{"compound": "InAsO4", "space_group": "P3121, No. 152", "method": "PBEsol", "length of lattice vector a [angstrom]": 5.056, "c-axis length [angstrom]": 12.15, "volumetric mass density [g/cm3]": 4.699, "mean nearest-neighbour distance [angstrom]": 1.774, "minimum first-shell coordination distance d_min of O [angstrom]": 1.720, "distance from O to its farthest first-shell neighbor [angstrom]": 1.720}
{"compound": "LiCo3O6", "space_group": "C2/m, No. 12", "system": "(001) in-plane biaxial strain of -2%", "method": "PBEsol", "length of lattice vector a [angstrom]": 4.721, "length of lattice vector b [angstrom]": 8.148, "c-axis length [angstrom]": 5.153, "volumetric mass density [g/cm3]": 4.923, "mean nearest-neighbour distance [angstrom]": 1.874, "minimum first-shell coordination distance d_min of Li [angstrom]": 2.118}
{"compound": "K2MoCl3Br3", "space_group": "R3m", "system": "-1.5% uniaxial strain along [0001]", "method": "PBE", "length of lattice vector a [angstrom]": 7.358, "c-axis length [angstrom]": 17.49, "volumetric mass density [g/cm3]": 3.161, "mean nearest-neighbour distance [angstrom]": 2.710, "minimum first-shell coordination distance d_min of K [angstrom]": 3.572, "distance from K to its farthest first-shell neighbor [angstrom]": 3.683}
{"compound": "Tl2SnTe3", "space_group": "C2/m, No. 12", "observed": "Tl2SnTe3 (orthorhombic, Pnma): density = 7.53 g/cm³ (directly measured)", "method": "rev-vdW-DF2", "length of lattice vector a [angstrom]": 24.36, "length of lattice vector b [angstrom]": 4.364, "c-axis length [angstrom]": 8.036, "volumetric mass density [g/cm3]": 7.090, "mean nearest-neighbour distance [angstrom]": 2.996, "conventional unit-cell parameter β [°]": 93.46}
{"compound": "ordered Cs0.5Rb0.5SnBr3", "space_group": "P4/mmm, No. 123", "method": "r2SCAN", "length of lattice vector a [angstrom]": 5.830, "c-axis length [angstrom]": 23.32, "volumetric mass density [g/cm3]": 3.918, "mean nearest-neighbour distance [angstrom]": 3.145, "minimum first-shell coordination distance d_min of Br [angstrom]": 2.889, "distance from Br to its farthest first-shell neighbor [angstrom]": 2.942}
{"compound": "ordered W0.75Mo0.25N", "space_group": "P3m1, No. 156", "method": "PBE", "length of lattice vector a [angstrom]": 2.928, "c-axis length [angstrom]": 12.82, "volumetric mass density [g/cm3]": 12.28, "mean nearest-neighbour distance [angstrom]": 2.000}
{"compound": "zinc-blende CdS", "system": "uniaxial [111] strain of -1%", "observed": "unstrained CdS (cubic, F-43m): a = 5.82 Å (X-ray diffraction), density = 4.82 g/cm³", "method": "PBE", "length of lattice vector a [angstrom]": 5.908, "volumetric mass density [g/cm3]": 4.654, "mean nearest-neighbour distance [angstrom]": 2.555, "minimum first-shell coordination distance d_min of S [angstrom]": 2.555, "distance from S to its farthest first-shell neighbor [angstrom]": 2.559, "mean transverse normal strain [%]": 0.295}
{"compound": "Zn4Ta2O9", "space_group": "P-3c1, No. 165", "system": "(0001) in-plane biaxial strain of -1.5%", "method": "r2SCAN", "length of lattice vector a [angstrom]": 5.106, "c-axis length [angstrom]": 14.35, "volumetric mass density [g/cm3]": 7.864, "mean nearest-neighbour distance [angstrom]": 1.944, "minimum first-shell coordination distance d_min of O [angstrom]": 1.892, "distance from O to its farthest first-shell neighbor [angstrom]": 2.283}
{"compound": "ScPb2SbO6", "space_group": "Fm-3m, No. 225", "observed": "a = 8.105 Å (double perovskite)", "method": "PBEsol", "length of lattice vector a [angstrom]": 8.091, "volumetric mass density [g/cm3]": 8.490, "mean nearest-neighbour distance [angstrom]": 2.166, "minimum first-shell coordination distance d_min of Sb [angstrom]": 1.982, "distance from Sb to its farthest first-shell neighbor [angstrom]": 1.982}
{"compound": "R8 Ge", "system": "(0001) in-plane biaxial strain of +3%", "observed": "unstrained Ge (phase not stated): density = 5.33 g/cm³ (77 K)", "method": "PBE", "length of lattice vector a [angstrom]": 10.32, "c-axis length [angstrom]": 5.866, "volumetric mass density [g/cm3]": 5.348, "mean nearest-neighbour distance [angstrom]": 2.537, "minimum first-shell coordination distance d_min of Ge [angstrom]": 2.521, "distance from Ge to its farthest first-shell neighbor [angstrom]": 2.588}
{"compound": "KTaS3", "space_group": "R3m, No. 160", "system": "at p = 2 GPa", "method": "r2SCAN", "length of lattice vector a [angstrom]": 6.810, "c-axis length [angstrom]": 8.474, "volumetric mass density [g/cm3]": 4.628, "mean nearest-neighbour distance [angstrom]": 2.495, "minimum first-shell coordination distance d_min of S [angstrom]": 2.276, "distance from S to its farthest first-shell neighbor [angstrom]": 2.610}
{"compound": "ordered Ga0.5Al0.5P", "space_group": "R3m, No. 160", "system": "(0001) in-plane biaxial strain of +3.6%", "method": "PBEsol", "length of lattice vector a [angstrom]": 3.996, "c-axis length [angstrom]": 18.57, "volumetric mass density [g/cm3]": 3.078, "mean nearest-neighbour distance [angstrom]": 2.368, "minimum first-shell coordination distance d_min of Ga [angstrom]": 2.367, "distance from Ga to its farthest first-shell neighbor [angstrom]": 2.421}